face-centered cubic aluminum(111)/tetragonal copper zinc germanium sulfide (103) contact
functional: r2SCAN+rVV10 with HSE06 band edges
remark: this method failed a lab check: a barrier's change between two metals on one substrate
Schottky barrier to the conduction band: 0.83 eV
Schottky barrier to the valence band: 0.83 eV

As_Si at the TiSi(010)/Si(110) interface, 1.59 × 10¹⁴ atoms per square centimeter
functional: r2SCAN
remark: an idealized interface; this method failed its lab check
n-type Schottky barrier height: 0.31 eV
hole barrier height: 0.47 eV

TiRu deposited on F-terminated diamond(110)
functional: r2SCAN with HSE06 band edges
remark: this method failed its lab check
Schottky barrier to the conduction band: 3.15 eV
Schottky barrier to the valence band: 2.15 eV

YRh5 deposited on AlGaN2(000-1)
functional: r2SCAN with HSE06 band edges
remark: this method failed its lab check
Schottky barrier to the conduction band: 1.73 eV
Schottky barrier to the valence band: 2.45 eV

ZrRh3 deposited on beryllium telluride (001)
functional: r2SCAN with HSE06 band edges
remark: this method failed its lab check
Schottky barrier to the conduction band: 1.57 eV
Schottky barrier to the valence band: 0.84 eV

a-Hf0.6P0.4O1.6N0.4 on a 4H-SiC substrate
functional: r2SCAN with hybrid band edges
remark: a learned potential made the glass; this method failed a lab check: barrier for electrons
electron tunneling barrier: 1.714 eV

thulium deposited on gallium nitride (0001)
functional: r2SCAN with HSE06 band edges
remark: this method failed its lab check; 4f levels left out
Schottky barrier to the conduction band: 0.16 eV
Schottky barrier to the valence band: 2.99 eV

hafnium dihydride deposited on silicon(111)
functional: r2SCAN with HSE06 band edges
remark: this method failed its lab check
Schottky barrier to the conduction band: 0.25 eV
Schottky barrier to the valence band: 0.86 eV

Pm-3m VIr3(110) on F-43m CdSe(110)
functional: r2SCAN+rVV10 with HSE06 band edges
remark: this method failed a lab check: a barrier's change between two metals on one substrate
Schottky barrier to the conduction band: -0.21 eV
Schottky barrier to the valence band: 1.60 eV

monolayer SnO on Fe(110)
functional: r2SCAN+rVV10 with HSE06 band edges
remark: this method failed a lab check: a barrier's change between two contacts, against spectra
Schottky barrier to the conduction band: 1.628 eV
Schottky barrier to the valence band: 2.36 eV

P6/mmm YSi2(10-10) on Pa-3 RuS2(100)
functional: r2SCAN+rVV10 with HSE06 band edges
remark: this method failed a lab check: a barrier's change between two metals on one substrate
Schottky barrier to the conduction band: 0.00 eV
Schottky barrier to the valence band: 1.75 eV

rhombohedral diyttrium carbide (0001)/cubic germanium telluride (111) contact
functional: r2SCAN+rVV10 with HSE06 band edges
remark: this method failed a lab check: a barrier's change between two metals on one substrate
Schottky barrier to the conduction band: 0.25 eV
Schottky barrier to the valence band: 0.04 eV

monolayer α-In2Se3 (octahedral In down) on Sn(101)
functional: r2SCAN+rVV10 with HSE06 band edges
remark: this method failed a lab check: a barrier's change between two contacts, against spectra
Schottky barrier to the conduction band: -0.458 eV
Schottky barrier to the valence band: 1.996 eV

cobalt deposited on cadmium sulfide (000-1)
functional: r2SCAN with HSE06 band edges
remark: this method failed a lab check: a barrier's change between two contacts on one III–V crystal; this method failed a lab check: a barrier's change between two nitrides or other such compounds on Si or Ge
Schottky barrier to the conduction band: 0.38 eV
Schottky barrier to the valence band: 1.78 eV

cubic titanium nitride (100)/wolframite-type zinc tungstate (010) contact
functional: r2SCAN+rVV10 with HSE06 band edges
remark: this method failed a lab check: a barrier's change between two metals on one substrate
Schottky barrier to the conduction band: 0.20 eV
Schottky barrier to the valence band: 4.14 eV

Pt2Ga3 deposited on α-Ga2O3(0001)
functional: r2SCAN with HSE06 band edges
remark: this method failed its lab check
Schottky barrier to the conduction band: 1.07 eV
Schottky barrier to the valence band: 3.55 eV